Calculated properties

Task: estimate the r²SCAN result for an O atom (bonded to 2 In and 2 Ga; 2.87 Å from the defect) at an O vacancy holding one H (charge -1; as H on metal; the missing O was bonded to 2 Ga and 1 Zn; nearest metals Zn at 1.6 Å, Ga at 1.8 Å, Ga at 1.9 Å, Zn at 3.2 Å and In at 3.3 Å) in InGaZnO4 in the amorphous phase (remark: such values missed their lab check; a learned potential made the glass; it may ionize in a larger cell; metals trap two of the electrons, and in HSE06 such forms are almost never as stable as charge +1).
Answer: electric quadrupole coupling constant C_Q of the O-17 nucleus 3.30 MHz and quadrupolar asymmetry parameter ηQ 0.50